First-principles data

Calculations on the (110) surface of Rb3TaSe2Po2 (Fmm2) (21.2 Å film) with DFT (r2SCAN) yield a specific surface energy of 0.18 J m-2.
Calculations on B₅PAs₃Sb(112̄0) surface (R3m) (3.4-Å-thick slab) with DFT (PBEsol) yield a specific surface energy of 1.13 J m-2.